Simulation summary

Formula & Space group & Theory & Density of states within about 0.4 eV of the Fermi level [states/eV per atom] \\
\hline
TiSSe & P3m1 & PBE+D3(BJ) & 0.290 \\